First-principles data

At the PBEsol + defect scattering theory level, a missing titanium atom paired with an interstitial hydrogen atom (V_Ti–H_i) in TiSi (Pnma, no. 62) (remark: not checked against measurements; only the initial slope, as a whole at.% may add far less) shows a Δρ0,avg/c in the dilute limit of 91.3 μΩ cm per at.%.
At the r2SCAN level, polar orthorhombic (Pca21) HfO2 with N on 1.56% of the anion sites and F on 1.56% of the anion sites (mechanically free, Hf32O62NF cell, homogeneous polarization reversal along the pathway through the tetragonal polymorph) (remark: not checked against measurements) shows a switching barrier Eb of 86.0 meV per formula unit, an energy of the switched state relative to the initial state, with the dopant sites unchanged of 2.1 meV per formula unit and a c-axis spontaneous polarization, half the polarization change on switching of 50.6 μC/cm2.
At the r2SCAN level, InN (P63mc) with Se on 6.25% of the N sites (2.0×10²¹ cm⁻³) (periodic array of neutral dopants, at the undoped r2SCAN lattice) (remark: the same calculation in HSE06 missed its lab check) shows a spin-orbit-induced relative change in m*_opt of the undoped host at equivalent rigid-band electron doping of 0.0 %.
According to PBEsol ΔSCF on r²SCAN+rVV10 geometries, a surface Hf atom (bonded to 6 O, and to N of the adsorbate; 1.1 Å below the adsorbate-free surface's top heavy atom) beside intact adsorbed NH3 on surface-hydroxylated m-HfO2(001) (7.6 OH_br/nm²) (surface concentration Γ = 0.95 nm⁻²) (remark: its lab check passed, but had no case like this; less sure for a transition metal in a compound) has a Hf 4f7/2 chemical shift referenced to the substrate's own Hf 4f7/2 line of -0.01 eV.
At the LDA on r²SCAN+rVV10 geometries level, a free-standing (001) slab of polar orthorhombic (Pca21) Hf0.5Zr0.5O2 with 6 cation layers (polar axis c, Hf and Zr in alternate planes, 1×2 cell, with 2 × (OH⁻ added on the positive face and H⁺ added on the negative face), doped with 1 N for O and 1 F for O per 53 Å² cell, dopants in the outermost cation layer at the polarization's negative face) (remark: the same calculation in r2SCAN+rVV10 missed its lab check) shows a segregation energy relative to the middle of the film (negative if favorable) of -1.650 eV per N.
At the r²SCAN+rVV10 level, an isolated Al adatom on F-covered Si(111) (F bound 1:1 to the top-layer Si atoms) (remark: an idealized termination) shows a d_min(adatom–F) at the saddle point of the lowest-energy hopping path of 1.92 Å, an adatom height at the transition state of the easiest hop, relative to the clean surface's outermost atom of 1.33 Å and an abs(ms) of the adatom from Hirshfeld partitioning, saddle point of the lowest-barrier hop of 0.00 μ_B.
According to HSE06, an oxygen divacancy (V_O–V_O) in alpha-Al2O3 (R-3c, no. 167) (total magnetic moment 1 μB for q = +1 and 0 μB for q = 0) (remark: such values missed their lab check) has a FWHM at 0 K of the luminescence from electron capture by a centre of charge +1 of 0.67 eV and an emission FWHM at 0 K for hole capture in charge state 0 of 0.68 eV.
According to rev-vdW-DF2, an ordered monolayer of the carboxylic acid C19H38O2 (R-COOH → RCOO* + ½ H2, R = octadecyl) on bare Cu(110) (5.58 molecules per nm², 1 per cell) (remark: not checked against measurements; a thicker slab binds a little more weakly) has a reaction energy per molecule relative to the uncoated surface and gas-phase molecules (negative = favorable) of -2.52 eV and a reaction energy per unit area relative to the uncoated surface and gas-phase molecules (negative = favorable) of -14.1 eV/nm².